Computed values

PBEsol gives a 3-atom Zn cluster on single-layer hexagonal BN (lowest form found, unreacted with the surface) (remark: the same calculation in r2SCAN+rVV10 missed its lab check) a binding energy per atom against isolated adatoms (positive if bound) of 0.19 eV, an energy to detach one atom as an isolated adatom of 0.46 eV, an energy per atom relative to the bulk metal of 1.34 eV and a binding energy per atom against free atoms (positive if bound) of 0.25 eV. DD-PBE0 on HSE06 geometries predicts that B on Mg's site next to Ga on Mg's site in MgO [Fm-3m] (charge +1, spin 1/2, about Cs symmetry) (remark: this charge is never the stable one) has a net spin on all the B atoms of 0.67 electrons, a net spin on all the Ga atoms of 0.00 electrons, a net spin on all the Mg atoms of 0.04 electrons and a net spin on all the O atoms of 0.28 electrons. ωB97M-V with measured sublimation enthalpies and rev-vdW-DF2's formation energy of the solid gives the reaction Sc(N(CH3)2)3(g) + SiH3N(CH3)2(g) → ScSi(s) + 4 CH3NCH2(g) + 7/2 H2(g) (remark: this method missed its lab check) a reaction enthalpy at 298 K of 3.49 eV. LAK on r2SCAN geometries gives a Ga atom (bonded to 4 O; 3.58 Å from the defect) at an O vacancy holding one H (charge +1; as H on metal; the missing O was bonded to 1 Ga and 3 Zn; nearest metals Ga at 1.7 Å, Zn at 2.0 Å, Zn at 2.1 Å, Zn at 2.6 Å and Zn at 3.4 Å) in amorphous mixed oxide of indium, gallium and zinc in the atomic proportions 1:3:6 (remark: such values missed their lab check; a learned potential made the glass; the sign means little, as η is near 1) a quadrupole coupling C_Q of ⁷¹Ga of 19.5 MHz. BEEF-vdW + harmonic transition-state theory on rescaled rev-vdW-DF2 geometries and vibrations gives outward diffusion of O at the Co/Si-terminated CoSi2(110) surface (the most weakly bound atom of an adsorbed layer of 4.9 O atoms/nm² (4 per cell), with the others left on the surface, from its most stable site up to 2.15 Å deep to that on the surface) (remark: not checked against measurements; a whole plane shifted sideways, so it may depend on the slab's size) a log10 of the rate constant in s⁻¹ (200 °C) of 6.3, a log10 of the rate constant in s⁻¹ (300 °C) of 7.4 and a log10 of the rate constant in s⁻¹ (400 °C) of 8.3. HSE06 ΔSCF predicts that a Zr atom (bonded to 6 O at 2.05 to 2.26 Å and 1 Si at 2.83 Å; 4.0 Å from the defect's centre; 1.4 Å into the orthorhombic Hf0.5Zr0.5O2 from the interface) at an O vacancy with added H (charge -1; 0.3 Å into the amorphous SiO2 from the interface) in a stack of orthorhombic Hf₀.₅Zr₀.₅O₂(100) slab supported on non-crystalline SiO₂ (remark: atoms' shifts narrowly missed their lab check; one small model of the interface; the alloy is an ordered stand-in; atoms move off their sites) has a core-level Zr 3d binding-energy shift (relative to the same atom without the defect) of -0.78 eV. r2SCAN gives an In atom (bonded to 5 O; 2.85 Å from the defect) at interstitial H (charge -1; as a hydroxyl; nearest metals In at 2.6 Å, In at 2.6 Å, In at 2.9 Å, In at 3.2 Å and In at 3.5 Å) in amorphous In-Ga oxide (In:Ga = 3:1) (remark: not checked against measurements; a learned potential made the glass; metals trap two of the electrons, and in HSE06 such forms are almost never as stable as charge +1; without the cell's charged background, about 0.2 eV higher per unit of positive charge; with the core hole its sign may differ) an initial-state In 1s binding-energy shift (relative to its element's mean in the defect-free film) of -0.20 eV and an initial-state In 1s binding-energy shift (relative to the same atom without the defect) of -0.13 eV. one-shot HSE06 on r2SCAN+rVV10 orbitals and geometries predicts that an isolated slab with 6 metal-atom layers built from bulk P21/c ZrO₂ in the (1̄11) orientation (2×1 cell, bare, doped with 2 La for Zr and 1 O vacancy per 89 Å² cell, dopants in the second cation layer) (remark: not checked against measurements; the k-mesh can miss a band edge) has an ionisation energy (face near the dopants) of 7.40 eV, an ionisation energy (far face) of 7.58 eV, an electron affinity (face near the dopants) of 2.54 eV, an electron affinity (far face) of 2.71 eV and a calculated band gap (counting any surface states) of 4.87 eV. r2SCAN+rVV10 gives the reaction Zr-O + HBr → Zr-Br + H-O of one molecule with one Zr-O bond in non-crystalline ZrO₂ (at one 2.05 Å bond picked as typical, with the attacked Zr bonded to 7 O, and the leaving O to 3 Zr at angles of 98° and 140° to the bond) (remark: a learned potential made the glass; other bonds change too; the molecule falls apart with no barrier; the attacked bond doesn't fully break; includes a lasting rearrangement of the glass) a zero-point correction to the reaction energy (from the free gas and the empty glass) of 0.18 eV. DD-PBE0 on HSE06 geometries predicts that Fe(Si) in 3C-silicon carbide (3C polytype, charge -1, spin 5/2, about Td symmetry, nucleus: C with 4 Si at 1.87 to 1.89 Å, 4.77 Å from the atom with the most spin, mean of 12 alike) has an isotropic ¹³C hyperfine coupling a of 2.28 MHz, an axial ¹³C hyperfine coupling b (A∥ = a + 2b) of 0.45 MHz and a net spin on the atom (in its Voronoi cell) of 0.015 electrons. r2SCAN gives cubic SrTiO₃ (Pm-3m) with a 4.17% F fraction on the O sublattice (2.1×10²¹ cm⁻³) (periodic array of neutral dopants, at the undoped r2SCAN lattice, no spin-orbit coupling) (remark: the same calculation in HSE06 missed its lab check; forms that distort the whole host were lower) an optical effective mass (undoped host with as many electrons in rigid bands) of 0.783 m_e and a unscreened plasma energy (undoped host with as many electrons in rigid bands) of 1.92 eV. RPBE//rev-vdW-DF2 gives SiH3CH3 adsorbed on Si-terminated tetragonal MoSi2(112) precovered with 4.0 N(CH3)2 per nm² (1.24 nm² cell) (remark: the same calculation in rev-vdW-DF2 missed its lab check on clean surfaces) an adsorption energy (negative if bound) of 0.20 eV and a change in adsorption energy from the clean surface (positive if weaker) of 0.06 eV. r2SCAN predicts that an O atom (bonded to 2 In and 2 Ga; 3.24 Å from the defect) at an O vacancy (charge 0; the missing O was bonded to 1 In, 1 Ga and 1 Zn; nearest metals Ga at 1.6 Å, Zn at 1.6 Å, In at 1.9 Å, Ga at 3.5 Å and Ga at 3.6 Å) in InGaZnO₄ quenched into the amorphous state at 3 K ps⁻¹ (remark: not checked against measurements; a learned potential made the glass; with the core hole its sign may differ) has an initial-state O 1s binding-energy shift (relative to its element's mean in the defect-free film) of 0.49 eV and an initial-state O 1s binding-energy shift (relative to the same atom without the defect) of 0.06 eV. rev-vdW-DF2//r2SCAN+rVV10 gives the reaction Zr(CH3COO)2* + 2 F* → Zr vacancy + ZrF2(CH3COO)2(g) at a top Zr atom (originally bonded to 6 F; already out on the surface, 6.4 Å from its lattice site) on m-ZrO₂(1̄11) fluorinated to 18.0 F per nm² (in a rebuilt form of the surface, 1.33 nm² cell) (remark: not checked against measurements; the surface has many rebuilt forms, and lower ones may exist; the surface is metastable, as it has a lower form) a desorption energy of the etch product of 2.94 eV. r2SCAN predicts that interstitial F near the interface of amorphous HfO2 on amorphous InGaZn4O7 (0.4 Å into the amorphous InGaZn4O7 from interface 2, bonded to 2 Hf at charge +1, bonded to 1 Hf at charge -1) (remark: one site in one model; includes a wider rearrangement of the stack; involves a charge at which the stack's own anions bond to each other; the defect moves or rebonds away from this site; not converged with the cell's size; its depth differs with its charge; the same calculation in HSE06 missed its lab check) has an effective correlation energy U (charge 0) of -1.07 eV. r2SCAN+rVV10 predicts that the reaction Ge-O + HBr → Ge-Br + H-O of one molecule with one Ge-O bond in non-crystalline GeO₂ (at one 1.74 Å bond picked for a low transition state, with the attacked Ge bonded to 4 O, and the leaving O to 2 Ge at an angle of 131° to the bond, with the molecule beside it, before it reacts) (remark: a learned potential made the glass) has a Bader charge of the attacked Ge of 2.49 e, a Bader charge of the leaving O of -1.26 e, a Bader charge of the molecule's Br of -0.15 e and a Bader charge of the transferred H of 0.20 e.